Simulation summary

[HISS] Zn on Al's site near the interface of amorphous Al2O3 on amorphous In3GaZn2O8, 1.3 Å into the amorphous Al2O3 from interface 1, at a site bonded to 4 O (remark: one site in one model; a metastable level in HSE06; includes a wider rearrangement of the stack; involves a charge at which the stack's own anions bond to each other; the same calculation in HSE06 missed its lab check): transition level above valence band of amorphous In3GaZn2O8 (+1/0) = 2.08 eV